Task: estimate the rev-vdW-DF2 result for the Sb adatom on single-layer 1T-PtSe2 (remark: the same calculation in r2SCAN+rVV10 missed its lab check on barriers).
Answer: hopping diffusion barrier E_hop along the lowest-barrier direction 0.603 eV

Q: What does r²SCAN give for a Zn atom (bonded to 4 O; 3.50 Å from the defect) at interstitial H (charge -1; as H on metal; nearest metals Zn at 1.7 Å, Zn at 1.7 Å, Zn at 2.6 Å, Ga at 2.7 Å and Zn at 2.7 Å) in amorphous gallium-zinc oxide (1:2 Ga:Zn) (remark: such values missed their lab check; a learned potential made the glass; usually not the lowest form at this charge)?
A: The ⁶⁷Zn quadrupolar coupling constant C_Q is -36.9 MHz and the asymmetry ηQ of the quadrupole coupling tensor is 0.71.

Task: estimate the ωB97X-D3(BJ) result for the product complex of the gas-phase silylation Mo(CH2CHCH2)Cp(CO)2 + SiHCl3 → Mo(SiCl3)Cp(CO)2 + CH3CHCH2 (S = 0).
Answer: Mo-C internuclear distance for the bond broken in going from reactants to products 2.32 Å, Mo-C Mayer bond order (bond broken by the reaction) 1.26, H-Si internuclear distance for the bond broken in going from reactants to products 5.56 Å, H-Si Mayer bond order (bond broken by the reaction) 0.00, r(Mo–Si) for the bond made in the reaction 2.48 Å and molybdenum-silicon bond order from Mayer analysis for the bond that the reaction forms 0.84

Task: estimate the transition-state theory on HSE06-D3(BJ)//r²SCAN+rVV10 with a ωB97M-V cluster correction result for the etch step (*Ge)(*GeH)2Ge(NH2) + HCl(g) → (*Ge)(*GeH)GeCl(NH2) + *GeH2 (HCl breaking the Ge-Ge chain bond) on H-covered Ge(110) with one adatom bound to each topmost Ge (simulation box with 1.36 nm² in-plane area) (remark: r2SCAN+rVV10 missed its lab check on barriers; a higher saddle may lie on the way).
Answer: log10 reaction rate (s⁻¹ per free site, from gas, 1 Torr, 25 °C) -23.1, log10 reaction rate (s⁻¹ per free site, from gas, 1 Torr, 250 °C) -12.0 and log10 reaction rate (s⁻¹ per free site, from gas, 1 Torr, 600 °C) -6.0

Q: What does RPBE//r²SCAN+rVV10 give for the reaction Mn* + AlCl3(g) → [1 Al in Mn's place, with 1 Cl adsorbed]* + MnCl2(g) at a top Mn atom (originally bonded to 5 O) on MnO (100) surface, no adsorbates (periodic surface cell, 1.35 nm² in area) (remark: not checked against measurements)?
A: The ΔE of the conversion reaction is -1.09 eV.

Q: What does HSE06 ΔSCF on r²SCAN+rVV10 geometries give for a Cl atom (bonded to Cl, and to N and Hf of the surface) of intact adsorbed Cl2 on aminated m-HfO2(001) surface with bridging NH2 and bridging OH coverages of 3.8 and 3.8 nm⁻², respectively (adsorption density 0.95 nm⁻²) (remark: its lab check passed, but had no case like this; the surface is metastable, as it has a lower form; at best metastable, as a reacted form is lower; a bond of the surface opens; less sure, as electrons probably drifted into a level that the hole pulls down)?
A: The Cl 2p3/2 binding energy (referenced to the vacuum level of the adsorbate-free surface, calibrated to one measured line) is 204.51 eV.

Q: What does rev-vdW-DF2 give for the reaction SiH2Cl2* → SiH2Cl* + Cl* on Si-terminated IrSi(011) (axes b < a < c) precovered with 4.4 PF3 per nm² (slab area 1.57 × 10⁻¹⁴ cm² per cell) (remark: not checked against measurements)?
A: The ΔE_rxn (species adsorbed separately) is -0.61 eV.

Task: estimate the DD-r²SCAN result for the Au_Si–Mn_i center in elemental silicon (Si) (N↑ − N↓ equivalent to 3 μB at q = +1 and 4 μB at q = 0) (remark: may be a broken-symmetry spin state; such values missed their lab check).
Answer: vertical photoluminescence energy for electron capture at charge +1 0.59 eV, vertical optical ionization energy, electron to the conduction band, initial charge state 0 0.78 eV, vertical photoluminescence energy for hole capture at charge 0 0.37 eV and vertical hole photoionization energy of the defect in charge state +1 0.56 eV

Q: What does r²SCAN+rVV10 give for Nb_2 on α-cristobalite SiO2(101) with 4.9 F/nm² (remark: this method missed its lab check; reactions weren't searched for, so a lower one may exist)?
A: The energy of the configuration with broken surface bonds relative to the lowest-energy intact one is -1.02 eV.

Task: estimate the r²SCAN+rVV10 result for a single Pd adatom on the Ta(100) surface (remark: this method missed its lab check on barriers).
Answer: hopping diffusion barrier E_hop along the lowest-barrier direction 1.211 eV

Task: estimate the LAK on r²SCAN geometries result for an H atom (neighbours Ga at 1.61 Å (which has 3 O), Zn at 1.76 Å (3 O); nearest O at 2.76 and 2.80 Å) at an O vacancy holding two H (charge 0; as two H on metals; the missing O was bonded to 1 Ga and 3 Zn; nearest metals Ga at 1.6 Å, Zn at 2.1 Å, Zn at 2.2 Å, Zn at 2.7 Å and Zn at 3.4 Å) in In-Ga-Zn oxide (amorphous, 1:3:6 metal atomic ratio) (remark: such values missed their lab check, which had only other elements; a learned potential made the glass).
Answer: ²H quadrupole coupling constant C_Q 0.078 MHz and asymmetry ηQ of the quadrupole coupling tensor 0.30

Task: estimate the PBE0-D3(BJ)//ωB97X-D3(BJ) result for the gas-phase dissociative ionization e⁻ + Ge(hmds)2 → Ge(hmds) + hmds⁺ (rearranged) + 2 e⁻ (hmds: bis(trimethylsilyl)amido) (remark: not checked against measurements).
Answer: thermochemical threshold at 0 K 9.09 eV

Q: What does TASK give for B on Si's site with added H near the interface of pseudomorphic Si0.75Ge0.25 on Si(001) (depth in Si = 0.7 Å, relative to interface 1) (remark: one site in one model; one charge is only metastable; the passivant doesn't stay bonded at the defect; the same calculation in HSE06 missed its lab check)?
A: The defect transition level (0/-1) above EV of Si0.75Ge0.25 is 1.67 eV and the defect transition level (0/-2) above EV of Si0.75Ge0.25 is 1.01 eV.

Q: What does rev-vdW-DF2//r²SCAN+rVV10 give for AlN (10-10) slab with every top Al bonded to one OH and every top N to one H, plus 6.5 adsorbed HCl per nm² (periodic surface cell, 0.93 nm² in area) (remark: a rebuilt layer, which a real surface needn't reach; the starting surface has a lower form)?
A: The vacuum-level shift ΔE_vac from the unmodified surface, with the slab-interior potential as reference is -0.79 eV.

Task: estimate the r²SCAN+rVV10 result for the etch step (*N)3Si(OH) + H2O(g) → (*N)2Si(OH)2 + *NH (H2O breaking the Si-N back bond, with a neighbouring group of the surface as the proton's relay) on NH2/NH-terminated a-Si3N4 (4.3 NH2 nm⁻², 4.3 NH nm⁻²) (Si site with initial bond lengths Si-O 1.65 Å and Si-N 1.73, 1.78, 1.79 Å, breaking the 1.73 Å bond, 1.16 nm² cell) (remark: one patch of a glass that a learned potential made; one site of one small amorphous model; the surface is metastable, as it has a lower form).
Answer: slab valence band maximum (VBM) including surface states, relative to vacuum, before reaction -4.58 eV and LUMO level of the slab before the etch step (E_vac = 0) -0.79 eV

Task: estimate the r²SCAN+rVV10 result for cation-codoped polar orthorhombic Hf0.5Zr0.5O2 containing Sr (6.25% of cation sites) and Nb (12.5% of cation sites) (0 GPa, Hf13Zr13Nb4Sr2O64 quasirandom supercell, single configuration).
Answer: unit-cell volume per cation site 33.96 Å^3 and mean polar shift of the anions from ideal fluorite positions 0.258 Å

Q: What does r²SCAN give for the O interstitial near the SiO2/4H-SiC(1-100) interface (1.8 Å into the 4H-SiC from interface 2, bonded to 1 C + 1 Si at charge +2, bonded to 3 Si at charge -2, Fermi level at the VBM of 4H-SiC, against O2 molecules) (remark: one site in one model; includes a wider rearrangement of the stack; the defect moves or rebonds away from this site; not checked against measurements)?
A: The ΔHf (q = 0) is -1.47 eV.

Q: What does r²SCAN give for an unsupported (110) film with a thickness of 1.13 nm, made of cobalt disilicide (CoSi2) (Fm-3m, no. 225) (6-atomic-layer slab, ordered N adsorption on the top side at a coverage of 5 × 10¹⁴ atoms/cm²) (remark: this method missed its lab check on elements' work functions; the adsorbed layer is unstable against desorbing as molecules)?
A: The average work function of the top and bottom surfaces is 5.26 eV.

Task: estimate the harmonic transition-state theory on rev-vdW-DF2 result for the reaction HCOOH* → HCOO* + H* on Ru(0001) precovered with 11.8 F per nm² (1.02 nm² cell) (remark: this method missed its lab check on clean surfaces' barriers).
Answer: log10(kf/s⁻¹) at 200 °C -4.2, log10(kf/s⁻¹) at 300 °C -1.3, log10(kf/s⁻¹) at 400 °C 0.8, log10 of the backward rate constant in site⁻¹ s⁻¹ at 300 °C and unit coverages 7.5 and log10(reaction probability per collision from the gas) at 300 °C, site blocking by the layer ignored -7.1

Task: estimate the RPBE//rev-vdW-DF2 result for HCN* → CH* + N* on Al/Ru-terminated RuAl(110) (remark: not checked against measurements).
Answer: ΔE_rxn (species adsorbed separately) -0.38 eV

Q: What does r²SCAN give for Cl trapped at a vacancy of Si in Pd2Si (P-62m) (the lowest of the inequivalent Si sites) (remark: not checked against measurements)?
A: The common logarithm of the vacancy content per matrix atom that puts half of the Cl in Cl–vacancy complexes at 100 °C is -32.7, the common logarithm of the vacancy content per matrix atom that puts half of the Cl in Cl–vacancy complexes at 400 °C is -18.4 and the common logarithm of the vacancy content per matrix atom that puts half of the Cl in Cl–vacancy complexes at 800 °C is -11.7.

Task: estimate the r²SCAN result for a Ga atom (bonded to 4 O; 3.99 Å from the defect) at an O vacancy (charge 0; the missing O was bonded to 1 In, 1 Ga and 2 Zn; nearest metals Zn at 1.6 Å, Zn at 1.6 Å, In at 2.0 Å, Ga at 2.3 Å and Zn at 3.3 Å) in amorphous In-Ga-Zn oxide (In:Ga:Zn = 2:1:3) (remark: not checked against measurements; a learned potential made the glass; with the core hole its sign may differ).
Answer: initial-state chemical shift of the Ga 1s binding energy from its mean in the defect-free film -0.53 eV and Ga 1s BE shift (initial state only, same atom, defective minus pristine) -0.07 eV

Task: estimate the r²SCAN on HSE06 geometries result for a Fe_Ge center in tetragonal germanium(IV) oxide (charge +1, spin 3/2, about D2h symmetry, nucleus: O with 3 Ge at 1.87 to 1.94 Å, 4.3 Å from the atom with the most spin, mean of 2 alike) (remark: in a test radical the isotropic part was over 25% off the all-electron value).
Answer: isotropic part of the ¹⁷O hyperfine tensor 0.28 MHz and axial component of the ¹⁷O hyperfine tensor, (A∥ − A_iso)/2 0.55 MHz

Task: estimate the PBEsol on HSE06 geometries result for the Ga_Al–Va_O center in θ-aluminum(III) oxide (charge +1, spin 1/2, on the Al site with 4 O at a mean 1.77 Å and the O site with 3 Al at a mean 1.83 Å, about Cs symmetry, nucleus: O with 1 Ga at 1.87 Å and 3 Al at 1.92 to 1.97 Å, 1.87 Å from the atom with the most spin) (remark: this charge is never the stable one).
Answer: isotropic part of the ¹⁷O hyperfine tensor -19.2 MHz, axial component of the ¹⁷O hyperfine tensor, (A∥ − A_iso)/2 -6.51 MHz, nuclear quadrupole coupling constant of ¹⁷O -2.87 MHz and N↑ − N↓ in the atom's Voronoi cell 0.038 electrons

Task: estimate the LDA on r²SCAN+rVV10 geometries result for a shorted capacitor of wurtzite Al0.67Sc0.33N (0001) between Mo(110) electrodes (8 cation planes thick, ordered alloy with zigzag chains of the rarer cation, bcc Mo strained to fit the film, abrupt single-domain model, with Al in place of the metal of the electrode's first plane at its top interface, polarized toward the top interface) (remark: not checked against measurements; an electrode reconstructed).
Answer: change of the top interface's conduction-band barrier relative to the unmodified interface -0.09 eV

Q: What does DD-PBE0 give for oxygen interstitial (O_i) in amorphous InGaZnO4 (at a site where it rests at charge 0 as a peroxide ion, with O bonded to Ga at 1.94 Å, Ga at 2.32 Å, and O bonded to Ga at 1.89 Å, Zn at 2.27 Å, Zn at 2.36 Å, Fermi level at the conduction band minimum, against ½O2) (remark: a learned potential made the glass; not checked against measurements, and a related check on crystals missed; a single hole may be bound too weakly; one site in one model)?
A: The charged-state formation energy (q = -1) is 0.16 eV.

Q: What does ωB97M-V/C-PCM//B3LYP-D4 give for the aqueous cleavage of the Mo-O bond of MoO2(OH)-OMoO2OH (a cluster model of MoO3) by HF2⁻ (6 further explicit waters, etchant at 1 mol/L, a path on which the metal first binds the new group) (remark: this method missed its lab check; the metal has fewer neighbors than in many solids, so may react far more easily than its film; the metal may hold too few waters; ωB97M-V's barriers on metals are below measured ones; forms with a further bridge, which can be much lower, were left out)?
A: The activation free energy at 25 °C (largest rise from the reactants or any earlier minimum) is 34.1 kJ mol⁻¹ and the per-bond log10 TST rate (rate in s⁻¹) for 1 M etchant at T = 25 °C is 6.8.

Q: What does r²SCAN+rVV10 give for a PbTiO3(001) thin-film capacitor (polar tetragonal P4mm phase) with Ru-terminated RuAl(001) electrodes at zero bias (short circuit) (16 cation planes thick, ending in TiO2 below and PbO above, CsCl-type RuAl strained to fit the film, abrupt single-domain model, polarized toward the top interface, at the interface that the polarization points away from) (remark: not checked against measurements; the electrode is strained by up to 8.0%)?
A: The areal density of O(film)–Ru(electrode) contacts is 13.3 per nm², the minimum O(film)–Ru(electrode) interatomic distance d_min is 2.02 Å, the avg. contact length, film O to electrode Ru is 2.02 Å, the areal density of Ti(film)–Ru(electrode) contacts is 26.6 per nm², the minimum Ti(film)–Ru(electrode) interatomic distance d_min is 3.05 Å and the avg. contact length, film Ti to electrode Ru is 3.05 Å.

Task: estimate the harmonic transition-state theory on r²SCAN+rVV10//rev-vdW-DF2 result for the reaction Nb(CH3)3Cl2* → Nb(CH2)(CH3)2Cl2* + H* on Si-terminated NbSi2(10-12) precovered with 9.8 H per nm² (1.53 nm² cell) (remark: the same calculation in rev-vdW-DF2 missed its lab check on clean surfaces' barriers; the layer rearranges into a higher form than its reference, and a lower one may exist; the surface itself rearranges; may be too fast, as any rise to the separated fragments isn't counted).
Answer: log10(kf/s⁻¹) at 200 °C 9.1, log10(kf/s⁻¹) at 300 °C 9.8 and log10(kf/s⁻¹) at 400 °C 10.3

Task: estimate the r²SCAN on HSE06 geometries result for the Fe_Ga–Li_Ga center in β-gallium sesquioxide (C2/m, no. 12) (charge -1, spin 2, on the Ga site with 4 O at a mean 1.84 Å and the Ga site with 6 O at a mean 2.00 Å, about C1 symmetry, nucleus: O with 1 Fe at 1.70 Å, 1 Ga at 2.03 Å and 1 Li at 2.09 Å, 1.7 Å from the atom with the most spin).
Answer: nuclear quadrupole coupling constant of ¹⁷O -5.88 MHz and N↑ − N↓ in the atom's Voronoi cell 0.198 electrons

Q: What does RPBE//rev-vdW-DF2 give for the AlCl3/CoAl(110) adsorption system (Al/Co-terminated, 3.3 PF3/nm² preadsorbed) (slab area 0.91 × 10⁻¹⁴ cm² per cell) (remark: the same calculation in rev-vdW-DF2 missed its lab check on clean surfaces)?
A: The chemisorption or physisorption energy (negative if bound) is -0.24 eV.

Q: What does r²SCAN+rVV10//rev-vdW-DF2 give for the reaction HCOOH* → COOH* + H* on Mo(321) precovered with 1.2 C6H6 per nm² (1.67 nm² cell) (remark: the same calculation in rev-vdW-DF2 missed its lab check on clean surfaces' barriers; the clean surface's cell may differ in width)?
A: The transition-state energy relative to that on the clean surface, both referenced to the gas phase is -0.05 eV.